| Compound | Symmetry | Case | Theory | Surface energy [J/m2] |
|---|---|---|---|---|
| SnMo6S8 Chevrel phase (10-11) | - | - | r2SCAN | 0.41 |
| Be2 Mg1 O3 (100) | Cmc21, #36 | - | r2SCAN | 1.41 |
| Al1 Ge1 Pr1 (110) | I41md, #109 | - | r2SCAN | 1.07 |
| TlPbI3 | Cmcm | (010) surface | r2SCAN+rVV10 | 0.23 |
| Ba1 Pd1 Sb1 (10-12) | P63/mmc, #194 | - | r2SCAN | 0.65 |
| Cr1 Ir3 (111) | Pm-3m, #221 | - | PBE | 2.51 |
| Pd2 Pt1 Rb2 (0001) | P-3m1, #164 | - | r2SCAN | 0.08 |
| Ba4RhPdAg2 | Pm | (001) surface | r2SCAN | 0.30 |
| Ac1 Al1 N2 (100) | P21/c, #14 | - | r2SCAN+rVV10 | 0.95 |
| Cs1 P2 Ru2 (001) | Amm2, #38 | - | r2SCAN+rVV10 | 0.34 |
| boron nitride (11-22) | P-6m2, #187 | - | r2SCAN+D4 | 3.79 |
| As1 Au1 Th1 (111) | P4/nmm, #129 | - | r2SCAN+rVV10 | 1.05 |